Simulation summary

DFT-r2SCAN gives Pt$_6$SiGe$_2$ (No. 174) (remark: doubtful: the cell and its end members may not have kept one structure) an energy of mixing from Pt2Si and Pt2Ge in the P-62m structure of 4.106 meV/atom.